Simulation summary

compound	space group	system	functional	remark	formation enthalpy [eV atom⁻¹]
CaBi2S4	R-3m	sheet, 1 layer	r2SCAN	doubtful: it includes the strain energy of another functional's geometry	-1.0
Ag2MgS2SiTe2	C2	-	HSE06	doubtful: it includes the strain energy of another functional's geometry	-0.5